{"formula": "zinc blende ZnO doped with Hf on 4.17% of cation sites, charge-compensated by cation vacancies on 4.17% of cation sites", "case": "stress-free, Zn44Hf2O48 SQS supercell, one configuration", "xc": "r2SCAN+rVV10", "remark": "not checked against measurements", "energy relative to the wurtzite phase [meV per formula unit]": 0.7}
{"formula": "Na-Ga co-doped h-BN-like ZnO (8.33% Na, 8.33% Ga of cation sites), constrained to be planar", "case": "stress-free, Zn40Na4Ga4O48 SQS supercell, one configuration", "xc": "DFT (LDA)", "remark": "not checked against measurements", "energy relative to the wurtzite phase [meV per formula unit]": 79.0}